Calculated properties

Formula  Case  Theory  Remark  Result
the reaction AlH3(N(CH3)3)* → AlH3* + N(CH3)3* on Al-terminated RuAl(100) precovered with 5.6 Cl per nm²  1.07 nm² cell  harmonic transition-state theory on optB88-vdW//rev-vdW-DF2  the same calculation in rev-vdW-DF2 missed its lab check on clean surfaces' barriers; the search may have missed a lower arrangement of the layer; no saddle, and the path may rise further; may be too fast, as any rise to the separated fragments isn't counted  log10(kf/s⁻¹) at 200 °C 0.0; log10(kf/s⁻¹) at 300 °C 2.5; log10(kf/s⁻¹) at 400 °C 4.3; log10 of the reactive uptake coefficient at 300 °C, excluding site blocking by the layer 0.0
the reaction Al(C2H5)3* → Al(C2H5)2* + C2H5* on Al-terminated Al3Ta(110) precovered with 17.2 Al per nm²  1.4 nm² cell  harmonic transition-state theory on optB88-vdW//rev-vdW-DF2  the same calculation in rev-vdW-DF2 missed its lab check on clean surfaces' barriers; the surface itself rearranges; may be too fast, as any rise to the separated fragments isn't counted  log10(kf/s⁻¹) at 200 °C 10.6; log10(kf/s⁻¹) at 300 °C 10.9; log10(kf/s⁻¹) at 400 °C 11.1; log10 of the reactive sticking probability at 300 °C 0.0
reaction Al(CH3CH(CH2)CH3)(Me-amd)* → Al(Me-amd)* + CH3CH(CH2)CH3* on Al-terminated NiAl(100)  Me-amd: N,N'-dimethylacetamidinate  harmonic transition-state theory on RPBE//rev-vdW-DF2  -  log10(kf/s⁻¹) at 200 °C -4.4; log10(kf/s⁻¹) at 300 °C -1.3; log10(kf/s⁻¹) at 400 °C 0.9; log10(k_rev/s⁻¹) at 300 °C, per site at unit coverages -0.6
*Rh(CH2CHCHCH2) + *O → *Rh(CH2CHCHCH) + *OH on Rh(100)  -  harmonic transition-state theory on rev-vdW-DF2  this method missed its lab check on barriers  log10(kf/s⁻¹) at 200 °C, per site at unit coverages 0.6; log10(kf/s⁻¹) at 300 °C, per site at unit coverages 2.7; log10(kf/s⁻¹) at 400 °C, per site at unit coverages 4.1; log10(k_rev/s⁻¹) at 300 °C, per site at unit coverages 1.8